Task: estimate the r2SCAN meta-GGA result for SnNiLi2 (F-43m).
Answer: theoretical band-gap energy 0.00 eV

Q: What does r2SCAN meta-GGA give for glaserite K1.5Na0.5SO4?
A: The ω_max(Γ) without LO-TO splitting is 1208 cm-1, the dominant Raman peak position (700–1400 cm⁻¹ window) is 987 cm-1, the scattering efficiency S of the strongest band at Raman shifts from 700 to 1400 cm⁻¹ is 54.1 10⁻⁹ per cm and steradian, the total Raman scattering efficiency in the 700–1400 cm⁻¹ range (excluding LO modes) is 66.5 10⁻⁹ per cm and steradian and the integrated intensity of the strongest Raman peak between 700 and 1400 cm⁻¹ relative to the whole spectrum is 55 %.

Task: estimate the r2SCAN+rVV10 result for CaSnSiS4 (P21).
Answer: formation enthalpy -1.15 eV per atom

Task: estimate the r2SCAN meta-GGA result for MoTi3Y2O12 (P-1).
Answer: formation enthalpy -3.28 eV per atom